Simulation summary

optB88-vdW run on SnCdS2 (space group Pmmm) finished: average DOS within approximately ±0.2 eV of the Fermi level = 0.166 states/eV per atom, average Fermi velocity = 7.532 10⁵ m/s
DFT (r2SCAN) run on CoAl (space group P213) finished: mean atomic volume = 12 Å3/atom
DFT (PBEsol) run on CsMgZn3Sb3 (space group Pmm2), on the lattice of CsMgZn3As3 finished: average DOS within approximately ±0.2 eV of the Fermi level = 0.102 states/eV per atom
optPBE-vdW run on RbLiMgTe2 (space group I-4m2) finished: mean atomic volume = 33 Å3/atom
DFT (PBEsol) run on EuOCl (space group R-3m) finished: density ρ = 5.469 g/cc, average distance from each atom to its closest neighbor = 2.469 angstrom, a-axis lattice constant = 3.861 angstrom, Cl-site bond length averaged over the 10 nearest neighbours = 3.352 angstrom [experiment: EuOCl (P4/nmm): density 6.42 g/cm³]
DFT (PBEsol) run on K2TeBr4I2 (space group I4/m) finished: elastic stiffness coefficient c13 = 9.94 GPa, elastic stiffness coefficient c33 = 23.89 GPa, elastic stiffness coefficient c44 = 6.34 GPa, polycrystalline Poisson's ratio ν (Hill average) = 0.298, longitudinal wave velocity of the polycrystalline aggregate = 2.137 km/s, polycrystalline shear wave velocity = 1.146 km/s
r²SCAN+rVV10 run on RbAuSeS (space group Pmc2_1) (remark: doubtful: it includes the strain energy of another functional's geometry) finished: ΔEf = -0.7 eV/atom
PET-MAD-S 1.6 (machine-learned potential) run on Hf2CoN (space group Cmcm), -2.4% uniaxial strain along [010] (remark: without LO-TO splitting) finished: ω_max(Γ) = 504 cm⁻¹
PET-OMat-S (machine-learned potential) run on MgYAlSn2 (space group P3m1) finished: ΔEf = -0.3 eV/atom
hybrid DFT (HSE06) run on ZrVAs2 (space group P6_3mc) (remark: not the ground state) finished: average DOS within approximately ±0.2 eV of the Fermi level = 0.206 states/eV per atom, degree of spin polarisation around EF = -21.12 %, largest local magnetic moment (spin contribution) = 2.405 μB
SevenNet-0 (machine-learned potential) run on MnFeO3 (space group R3) (remark: without LO-TO splitting) finished: ω_max(Γ) = 469 cm⁻¹
DFT (r2SCAN) run on Fr2Na3Cl5 (space group C2/m) finished: static dielectric constant κ = 6
HSE12s run on SrCdSi (space group I-4m2), on the lattice of SrAgSi finished: computed electronic band gap = 0.0 eV
DFT (r2SCAN) run on MgAg2SnS4 (space group I-42m) finished: ΔEf = -0.7 eV/atom
DFT (r2SCAN) run on LiYPdGe (space group F-43m) finished: electron effective mass m* = 0.37 m_0
EAM (force field) run on AgAl5 (space group Pmmm) finished: mean atomic volume = 17 Å3/atom
DFT (PBEsol) run on CrB-type MoB, +1.6% biaxial strain in the (001) plane (remark: without LO-TO splitting) finished: ω_max(Γ) = 718 cm⁻¹
DFT (PBEsol) run on Cd2MgSe2Te (space group P3m1) finished: computed smallest valence-to-conduction band gap at the same k-point = 0.639 eV
SCAN+rVV10 run on Cd3Pt4Hg (space group I4/mmm) finished: average DOS within approximately ±0.2 eV of the Fermi level = 0.259 states/eV per atom
hybrid DFT (HSE06) run on CdGe2Sn3Se6 (space group C2/m) (remark: doubtful: it includes the strain energy of another functional's geometry) finished: ΔEf = -0.3 eV/atom
DD-RSH-CAM run on InAl3Sb4 (space group P-43m) finished: computed smallest valence-to-conduction band gap at the same k-point = 1.427 eV
DFT (r2SCAN) run on ScAlPAs (space group Cm) finished: mean atomic volume = 24 Å3/atom
DFT (r2SCAN) run on HfTiVN3 (space group P3m1), -0.8% biaxial strain in the (0001) plane finished: wavenumber of the lowest-lying optical phonon at the Brillouin zone centre (negative if imaginary) = 137.8 cm⁻¹
PET-OMat-S (machine-learned potential) run on La2IrPd (space group Amm2) finished: mean atomic volume = 25 Å3/atom